Calculated properties

rev-vdW-DF2 predicts that the reaction Co(iPr-dad)2* → Co(CH3CH(CH3)NCHCNCH(CH3)CH3)(iPr-dad)* + H* on Si-terminated CoSi2(111) precovered with 6.1 H per nm² (1.49 nm² cell, iPr-dad: 1,4-diisopropyl-1,4-diazabutadiene) has a length of the breaking C-H bond in the transition state of 1.48 Å, a TS imaginary mode frequency with a frozen slab (absolute value) of 1082 cm^-1, a total net Bader charge of the adsorbed species in the TS geometry of -0.39 e and a ΔE_ZPE‡ for the forward reaction of -0.15 eV.